{"formula": "Cs2KRhH6", "sg": "Fm-3m, cubic", "xc": "hybrid DFT (HSE06)", "calculated lowest direct bandgap [eV]": 4.15, "bandgap calculated with spin–orbit coupling (SOC) [eV]": 3.98, "calculated spin-orbit-corrected direct band-gap energy [eV]": 4.05}
{"formula": "C15H12N4O4", "sg": "P-1", "xc": "r2SCAN+rVV10", "electron density-of-states effective mass [m0]": 7.2, "effective conduction band density of states (300 K) [per cm³]": 4.8e+20, "energy of the next conduction band above the lowest one [eV]": 0.03, "hole effective mass [m0]": 28, "hole density-of-states effective mass [m0]": 12, "VB effective density of states at 300 K [per cm³]": 1e+21}
{"formula": "Pd15InBi4", "sg": "P4/mmm", "xc": "DFT (r2SCAN)", "average imaginary part of the interband relative permittivity (800–2500 nm)": 33}
{"formula": "YBiSe3", "sg": "P2_1/m, monoclinic", "xc": "r2SCAN+rVV10", "rigidity modulus [GPa]": 17.8, "E-modulus [GPa]": 45.5, "transverse contraction ratio": 0.28, "mass density [g/cm^3]": 5.94, "bulk modulus −V(∂P/∂V) [GPa]": 32.5, "elastic anisotropy index Aᵁ": 0.91}